DFT results

r2SCAN+rVV10 predicts that a surface N atom (bonded to 2 Si, and to O of the adsorbate; 1.7 Å below the adsorbate-free surface's top heavy atom) beside intact adsorbed RuO4 on NH2/NH-terminated a-Si3N4 (4.3 NH2 nm⁻², 4.3 NH nm⁻²) (coverage 0.86 per nm²) (remark: one small patch, and a learned potential made the glass; the surface is metastable, as it has a lower form; a bond of the surface opens) has a min. N-Si bond distance of 1.75 angstrom, a maximum bond distance r_max(N–Si) of 1.76 angstrom and a N–O(ads) bond length of 1.42 angstrom.